At the r²SCAN level, the (110) surface plane of titanium manganese iron nitride Ti3Mn2FeN [F-43m, No. 216] shows a specific surface energy of 2.4 J m⁻².
According to r²SCAN, the (201) surface plane of V-Mn-Fe compound V4MnFe3 [P-4m2, No. 115] has a specific surface energy of 2.6 J m⁻².
At the r²SCAN+rVV10 level, the (01-12) surface of Mg2Al2C2S [R-3m] shows a specific surface energy of 1.5 J m⁻².
According to r²SCAN+rVV10, the (001) surface of CuGa2PS2 [I-4m2] (remark: may be polar) has a specific surface energy of 1.6 J m⁻².